Calculated properties

## InAl3PAs3 (space group Pmm2), -3% uniaxial strain along [010]
r²SCAN results
low-frequency dielectric constant: 11

## φ-AgIn$_2$, -4.5% (110) biaxial strain, out-of-plane dimension fixed
r2SCAN+D4+SOC results
DOS near E$_F$ (about ±0.2 eV): 0.343 states/eV per atom
total energy per atom referenced to zero strain: 42.87 meV atom⁻¹
mean in-plane stress (negative in compression): -7.977 GPa

## ZnNiSb2 (space group P-3m1), on the lattice of AuNiSb2
HSE06 results
calculated band gap: 0.0 eV

## ReB$_3$ (space group R$\bar{3}$m, No. 166)
LAK results
formation energy: -0.1 eV per atom